Within transition-state theory on HSE06-D3(BJ)//r²SCAN+rVV10, the reaction SiH2I2 → SiH2I* + I* on amorphous Si3N4 with surface densities of 4.3 NH2 and 4.3 NH per nm² (1.16 nm² surface unit cell, gas-phase pressure of 10 Pa) (remark: r2SCAN+rVV10 missed its lab check on sticking probabilities; its edge-sharing tetrahedra may be unusually reactive; one patch of a glass that a learned potential made; the adsorbed molecule has a nearly broken bond; the product can fall back, so it assumes a further step that takes 1 s; the slab has a lower form; with estimated vibrations) is found to have a common logarithm of the net per-site reaction rate in s⁻¹ at 150 °C, competition from other reactions ignored of -0.4, a common logarithm of the net per-site reaction rate in s⁻¹ at 250 °C, competition from other reactions ignored of -2.1, a common logarithm of the net per-site reaction rate in s⁻¹ at 350 °C, competition from other reactions ignored of -4.2 and a common logarithm of the net per-site reaction rate in s⁻¹ at 450 °C, competition from other reactions ignored of -5.7.